Ca4Ti2SiGeO12 (I4/mmm) by PBEsol (remark: doubtful: the cell and its end members may not have kept one structure) → E_mix (ref. Ca2TiSiO6 and Ca2TiGeO6, both P4/mmm) -2.492 meV/atom